Simulation summary

DFT-PBEsol gives SiSn (Cm, No. 8) ((100) biaxial strain, ε = -1%) a longest center-to-vertex distance in the Si coordination polyhedron of 2.673 Å and a strain along the (100) plane normal of 0.519 %.

DFT-PBE gives PtPd5Ge2Si (Pm) (+1% uniaxial strain along [100]) a longest center-to-vertex distance in the Si coordination polyhedron of 2.611 Å and a strain averaged over the two transverse directions of -0.462 %.